Within Boltzmann equation in the hybrid HSE06, Ba2AuAs (Fm-3m) (temperature: 300) is found to have a mean lattice thermal conductivity at 300 K by the Boltzmann equation in HSE06 of 0.92 W/(m K), a lattice thermal conductivity in its worst direction at 300 K by the Boltzmann equation in HSE06 of 0.92 W/(m K), a ratio of the best direction's lattice thermal conductivity to the worst's at 300 K by the Boltzmann equation in HSE06 of 1.00, a mean width of the phonons, as a share of their frequency, at 300 K by the Boltzmann equation in HSE06 of 4.45 % and a share of the lattice thermal conductivity that is tunnelling between modes at 300 K by the Boltzmann equation in HSE06 of 10.12 %. Within HSE06, GdLuO₃ (R-3) is found to have a theoretical band gap of 5.71 eV. Within r²SCAN, monoclinic CaGa₂O₄ is found to have a bulk modulus of 84 GPa. Within r²SCAN, CeHf₇O₁₆ (C2) is found to have a density of 9.08 g/cm³, an energy above competing phases of 54 meV/atom and a cohesive energy of 7.65 eV/atom.